wolframite-type ScTaO4, uniaxially strained by -2.4% along [010]
functional: PBEsol
volume: 11.5 Å3/atom

rhombohedral S1 Te1 Y2 (space group R-3m)
functional: PBEsol
volume: 24.1 Å3/atom

monoclinic C1 Ge3 Si2 (space group Cm), -1% biaxial strain parallel to (001)
functional: r2SCAN
volume: 17.3 Å3/atom

trigonal Al2 As3 In2 Sb1 (space group P3m1)
functional: PBEsol
volume: 27.0 Å3/atom